Si1 Te1 Th1 in #139, (001) surface / r²SCAN+rVV10 / work function φ: 5.1 eV
Fe1 Mg2 O4 in #65 / spin-polarised G0W0 from HSE06 (with r²SCAN+U's spin-orbit coupling added) / conduction-band-edge exchange splitting ΔE$_{ex}$ (G₀W₀/HSE06 + SOC): 0.00 eV / E$_{g}$ (HSE06+G0W0+SOC): 3.40 eV / onset of unoccupied d states measured from E$_{C}$ (G0W0+SOC, HSE06 starting point): 0.00 eV
B1 Si2 Ti6 in #189 / derived from r²SCAN and from the RPA on formation and cohesion (on r²SCAN's orbitals) / RPA heat of formation per unit volume: 7.11 kJ/cm³
Magnéli phase V$_{4}$O$_{7}$ / HSE / Young's modulus E from the HSE06 hybrid functional: 259 GPa / shear modulus calculated with the HSE06 hybrid functional: 99 GPa / elastic bulk modulus: 220 GPa